Q: What does PBEsol on rescaled r2SCAN geometries give for an isolated 0.67 nm thick (111) slab of iridium (Fm-3m, No. 225) (3 atomic planes, ordered array of 7.8 H adatoms per nm² on the upper surface, at 300 K, current flow in the [10-1] direction) (remark: not checked against measurements)?
A: The width-normalised ballistic conductance for a chemical potential shift of -0.2 eV is 14.0 G₀/nm, the width-normalised ballistic conductance for a chemical potential shift of -0.1 eV is 13.5 G₀/nm, the width-normalised ballistic conductance for a chemical potential shift of +0.1 eV is 13.1 G₀/nm and the width-normalised ballistic conductance for a chemical potential shift of +0.2 eV is 14.0 G₀/nm.